Calculated properties

rev-vdW-DF2 predicts that Rh(CH₂CHCH₂)(CO)₂* → Rh(CH₂CHCH₂)(CO)* + CO* on NH-precovered Rh(111) (6.0 NH/nm²) (1.01 nm² cell) (remark: the layer rearranges into a higher form than its reference, and a lower one may exist) has a Rh-C bond length in the transition state (breaking bond) of 2.64 Å, a magnitude of the imaginary vibrational wavenumber at the saddle point, slab kept rigid of 216 cm^-1, a net adsorbate charge at the transition state from Bader analysis of -0.39 e and a change in forward activation energy on including zero-point energy of -0.02 eV.